hexagonal Zn2Pt4HfY (No. 187) | DFT-PBEsol (remark: without LO-TO splitting) | highest zone-center phonon 216 cm-1
orthorhombic AuTa2 (No. 69), in the unit cell of Ta2Pd | DFT-PBEsol (remark: without LO-TO splitting) | highest zone-center phonon 201 cm-1
Hf2SnTiO8 (Cmm2) | PET-OMat-S (machine-learned potential) (remark: without LO-TO splitting) | highest zone-center phonon 760 cm-1
hexagonal Al2PtRhTi2 (No. 187) | SevenNet-l3i5 (machine-learned potential) (remark: without LO-TO splitting) | highest zone-center phonon 295 cm-1
AuMg4 (I4/mmm) | DFT-r2SCAN (remark: without LO-TO splitting) | highest zone-center phonon 279 cm-1
VGaO2 (R-3m) | MACE-MPA-0 (machine-learned potential) (remark: doubtful: it relaxed to a cell whose proportions differ from the given one's by over 8%; without LO-TO splitting) | highest zone-center phonon 481 cm-1
monoclinic Bi2Sc6SbS3 (No. 12), uniaxial strain ∥ [010]: +1.6%, transverse dimensions constant | MACE-MPA-0 (machine-learned potential) (remark: without LO-TO splitting) | highest zone-center phonon 279 cm-1
cubic CdHe2SnF6 (No. 225) | DFT-r2SCAN (remark: without LO-TO splitting) | highest zone-center phonon 637 cm-1
B19 VPt (Pmma), +4.5% uniaxial strain along [001] | DFT-r2SCAN (remark: without LO-TO splitting) | highest zone-center phonon 232 cm-1
hexagonal YSi2, uniaxial strain ∥ [1-100]: +3.6%, transverse dimensions constant | HISS (remark: without LO-TO splitting) | highest zone-center phonon 414 cm-1
tetragonal Cu5AgRu2 (No. 123) | PET-OMat-S (machine-learned potential) (remark: without LO-TO splitting) | highest zone-center phonon 241 cm-1
monoclinic Cd8S6TeSe (No. 6), in the unit cell of Hg8S6TeSe | MACE-MPA-0 (machine-learned potential) (remark: without LO-TO splitting) | highest zone-center phonon 252 cm-1
orthorhombic HfSrO3 (No. 74), in the unit cell of SrPtO3 | PET-OMat-S (machine-learned potential) (remark: without LO-TO splitting) | highest zone-center phonon 868 cm-1
Sc3CoIn2 (P4/mmm) | DFT-PBEsol (remark: without LO-TO splitting) | highest zone-center phonon 270 cm-1
Al3PAs2 (I-4m2) | vdW-DF3-opt1 (remark: without LO-TO splitting) | highest zone-center phonon 425 cm-1
tetragonal InAg5 (No. 123) | DFT-PBEsol (remark: without LO-TO splitting) | highest zone-center phonon 158 cm-1